Simulation summary

We ran r²SCAN+rVV10 on PbKGeBr$_5$ (C2/c) and found that its electric field gradient V$_{zz}$ at K is 1.37 ×10²¹ V/m², its η$_Q$(K) is 0.30, its size of the K NMR quadrupolar coupling C$_Q$ is 2.00 MHz, its highest K NQR frequency is 1.01 MHz, its electric field gradient V$_{zz}$ at Pb is 19.2 ×10²¹ V/m² and its η$_Q$(Pb) is 0.36.
When NbTa$_2$Ti (F$\bar{4}$3m) is calculated with r²SCAN with spin–orbit coupling, the magnetic polarization J (spin only) is 0.22 T.
When VUO$_5$ (Pbcm) is calculated with r²SCAN+U, the magnetic moment per atom is 0.0 μB/atom.
We ran r2SCAN meta-GGA on GaZn$_2$Rh$_3$ (P4/mmm) and found that its bare Drude plasma energy is 6.22 eV, its lowest principal unscreened plasma frequency is 5.83 eV, its lowest plasmon energy is 19.17 eV, its total solar absorptance of an opaque surface is 40 %, its daylight transmittance of a 10 nm film is 28 % and its spectral width of the indefinite-permittivity range is 0.00 eV.
We ran r²SCAN+rVV10 on CdLaRbS$_3$ (Cmcm) and found that its volume per atom is 29 Å3/atom.
When Al$_2$Ga$_2$La (I4/mmm) is calculated with r2SCAN meta-GGA, the ρλ figure of merit along the worst transport axis is 15.8 ×10⁻¹⁶ Ω m².
When Al$_5$Ga$_6$Ag (C2/m) is calculated with r2SCAN meta-GGA, the imaginary part of the interband dielectric function at 3 eV is 12 and the imaginary part of the interband dielectric function at 5 eV is 2.0.
When Ni$_2$YB$_2$C (I4/mmm) is calculated with r2SCAN meta-GGA, the electric field gradient V$_{zz}$ at Y is 6.95 ×10²¹ V/m², the η$_Q$(Y) is 0.00, the electric field gradient V$_{zz}$ at Ni is 2.48 ×10²¹ V/m², the η$_Q$(Ni) is 0.00, the size of the Ni NMR quadrupolar coupling C$_Q$ is 9.73 MHz and the highest Ni NQR frequency is 4.86 MHz.
When Bi$_2$La$_4$N (P2$_1$/m) is calculated with r²SCAN+rVV10, the number of electrons in occupied 5d states per La atom is 1.9, the E$_F$-referenced center of mass of the occupied La 5d partial DOS is -2.30 eV, the number of electrons in occupied 4f states per La atom is 0.2, the E$_F$-referenced center of mass of the occupied La 4f partial DOS is -2.19 eV, the number of electrons in occupied 6s states per Bi atom is 1.6 and the E$_F$-referenced center of mass of the occupied Bi 6s partial DOS is -10.92 eV.
When Cu3Si (C2/m) is calculated with r2SCAN meta-GGA, the mean net atomic charge of Cu from Bader analysis is -0.01 e and the mean net atomic charge of Si from Bader analysis is 0.04 e.
We ran r2SCAN meta-GGA on AuIrSc$_2$C (P4/mmm) and found that its avg. Im ε$_{inter}$ for λ from 800 to 2500 nm is 32.
We ran r2SCAN meta-GGA on TaAl$_3$Sr$_3$Si$_2$O$_{14}$ (P321) and found that its energy separation between the two highest valence bands is 0.03 eV.